Calculated properties

Al4In2N5P (P3m1), using the Ga2Al4N5P cell parameters; DFT (r2SCAN); computed band gap 0.00 eV